Computed values

Formula; Space group; System; Method; Remark; Result
monoclinic CoRuNi2Ge4; Pm; under uniaxial strain of -1.2% in the [010] direction; DFT-PBE; -; average DOS within approximately ±0.2 eV of the Fermi level 0.423 states/eV per atom
orthorhombic LiTi3O4; Cmmm; under 15 GPa; SevenNet-0 (machine-learned potential); doubtful: it relaxed to a cell whose proportions differ from the given one's by over 8%; V/N 8 Å³ per atom
monoclinic CaMn2Si4O12; C2; -; DFT-r2SCAN; doubtful: differences from other cells or methods may come from unequal k-meshes, smearings or other settings; largest atomic spin magnetic moment 3.289 μ_B
monoclinic TiPdSi2; P2_1/m; -; TPSS; -; computed Eg 0.0 eV